Calculations on a vacuum-separated HfO2 (-111) slab containing 6 cation layers and constructed from the monoclinic structure (space group P21/c) (2 H2O per face per 44 Å² cell, with 2 Al substituting Hf and 1 O vacancy in the same cell, dopants in the central layers) with PBEsol on r2SCAN+rVV10 geometries (remark: not checked against measurements; sensitive to the arrangement of H) yield a doping-induced change in vacuum-level offset (absolute value) of 0.04 eV.